{"compound": "ordered Mg₀.₂₅Hg₀.₂₅Zn₀.₁₂₅Cd₀.₃₇₅S", "space_group": "Pm", "method": "DFT-HSE06", "mean bond length at the Zn site for 4-fold coordination [Å]": 2.397, "mean bond length at the Cd site for 4-fold coordination [Å]": 2.544}
{"compound": "ordered Cd₀.₂₅Zn₀.₆₂₅Hg₀.₁₂₅S₀.₂₅Te₀.₇₅", "space_group": "Amm2", "method": "DFT-r2SCAN", "mean bond length at the Zn site for 4-fold coordination [Å]": 2.599}
{"compound": "ordered Hg₀.₂Mg₀.₄Zn₀.₄Se₀.₂Te₀.₈", "space_group": "Cm", "method": "DFT-PBEsol", "mean bond length at the Zn site for 4-fold coordination [Å]": 2.617, "mean bond length at the Mg site for 4-fold coordination [Å]": 2.738}
{"compound": "Be₂Zn₂CdSSe₄", "space_group": "Imm2", "method": "DFT-HSE06", "mean bond length at the Zn site for 4-fold coordination [Å]": 2.425}
{"compound": "ordered Hg₀.₂Zn₀.₁Cd₀.₇S₀.₄Se₀.₆", "space_group": "Cm", "method": "DFT-r2SCAN", "mean bond length at the Zn site for 4-fold coordination [Å]": 2.462, "mean bond length at the Cd site for 4-fold coordination [Å]": 2.616}
{"compound": "ordered Mg₀.₅Zn₀.₅S₀.₅Se₀.₅", "space_group": "Pm", "method": "DFT-PBEsol", "mean bond length at the Zn site for 4-fold coordination [Å]": 2.400, "mean bond length at the Mg site for 4-fold coordination [Å]": 2.493}